crystal & space group & case & method & workfunction [eV] \\
\hline
FeRu & Pm-3m & (211) surface & DFT (r2SCAN) & 4.40 \\
Zr8NbPb3C6 & P63/mcm & (11-20) surface & DFT (r2SCAN) & 3.44 \\
V$_8$ReGe & P2/m & (001) surface & DFT-PBEsol & 4.28 \\
Zr$_5$Os$_3$C & P4/mmm & (104) surface & DFT (r2SCAN) & 4.22 \\
CoAuO$_2$ & P6$_3$/mmc & (10-10) surface, nonmagnetic calculation & DFT (r2SCAN) & 4.84 \\
ScZrS$_2$ & R-3m & (10-14) surface & r²SCAN+rVV10 & 2.96 \\
Fe2Pd3CuAl6 & P4/mmm & (113) surface & DFT (r2SCAN) & 4.77 \\
MnSi & P4/mmm & (112) surface & DFT (r2SCAN) & 4.31 \\
FeCoSi & C2/m & (010) surface & DFT (r2SCAN) & 4.76 \\
FeThN$_2$ & P4/mmm & (001) surface & DFT (r2SCAN) & 1.83 \\
YThCrCoSi$_4$ & Pmmn & (013) surface & DFT (r2SCAN) & 4.35 \\
Ti$_2$Cr$_2$GaC$_3$ & P6$_3$/mmc & (10-10) surface & DFT (r2SCAN) & 4.16 \\
Co$_2$Rh & Pnma & (101) surface & DFT (r2SCAN) & 4.74 \\
LiCN & Cmcm & (111) surface & DFT (r2SCAN) & 3.61 \\
Th$_2$Fe$_2$In & Cmmm & (010) surface & DFT (r2SCAN) & 3.81 \\
MoMn & Fd-3m & (210) surface & DFT (r2SCAN) & 4.12 \\
Fe$_2$CoPd & Fm-3m & (331) surface & DFT (r2SCAN) & 4.41 \\
Co2CuAl3 & P4/mmm & (110) surface & DFT (r2SCAN) & 4.74 \\
Ta9Ir2Cu & P-3c1 & (0001) surface & DFT (r2SCAN) & 3.90 \\
Nb6NiCu & Pm-3 & (312) surface & DFT (r2SCAN) & 3.82 \\
Ni5AlP & P4/mmm & (113) surface, no spin & DFT (r2SCAN) & 4.90 \\
BaFe$_2$Ge$_2$ & I4/mmm & (105) surface & DFT (r2SCAN) & 3.07 \\
iron ditelluride & C2/m & (201) surface & r²SCAN+rVV10 & 5.01 \\
HfFe$_4$Si$_2$ & Pnnm & (201) surface & DFT (r2SCAN) & 4.37 \\